Calculated properties

According to r2SCAN meta-GGA, the (001) surface plane of CuGa3As2Te2 [P-4m2, #115] has an ionization potential of 5.36 eV.
At the r2SCAN+rVV10 level, the (001) surface plane of β′-As2Te3 shows an ionization potential of 4.97 eV.
According to r2SCAN+rVV10, the (11-1) surface plane of BiCuW2O8 [C2/m, #12] has an ionization potential of 6.34 eV.
At the r2SCAN meta-GGA level, the (110) surface plane of CuCdAlS3 [C222_1, #20] shows an ionization potential of 5.33 eV.
At the r2SCAN+U+rVV10 level, the (110) surface plane of Cu5O2(AsO4)2 [P-1, #2] shows an ionization potential of 6.92 eV.
At the r2SCAN+U level, the (110) surface plane of MgNiO2 [P4/mmm, #123] shows an ionization potential of 5.09 eV.
According to r2SCAN meta-GGA, the (10-2) surface plane of CaLaGa3OS6 [P2_1, #4] has an ionization potential of 5.33 eV.
At the r2SCAN+rVV10 level, the (001) surface of BaSbSe2F [P-1] shows an ionization potential of 5.79 eV.
According to r2SCAN+rVV10, the (102) surface plane of LiNdS2 [P2_1/c, #14] (remark: 4f levels left out) has an ionization potential of 5.33 eV.
At the r2SCAN+U+rVV10 level, the (010) surface plane of CuCdVO4 [Cmcm, #63] shows an ionization potential of 6.23 eV.
At the r2SCAN+rVV10 level, the (110) surface of MgC20N2F28 [P-1] shows an ionization potential of 6.36 eV.
At the r2SCAN+rVV10 level, the (131) surface plane of Ca5ZnO6 [C2/m, #12] shows an ionization potential of 4.37 eV.
At the r2SCAN meta-GGA level, the (021) surface of Sm2Ta3O8S2 [Pbam] (remark: 4f levels left out) shows an ionization potential of 4.39 eV.
According to r2SCAN meta-GGA, the (11-20) surface plane of NaBa3SbO6 [R-3c, #167] has an ionization potential of 3.55 eV.
According to r2SCAN+U, the (201) surface plane of SmCrGeO5 [Pbam, #55] (remark: 4f levels left out) has an ionization potential of 5.22 eV.
According to r2SCAN+U+rVV10, the (103) surface plane of CaCu2O4 [I4_1/amd, #141] has an ionization potential of 6.00 eV.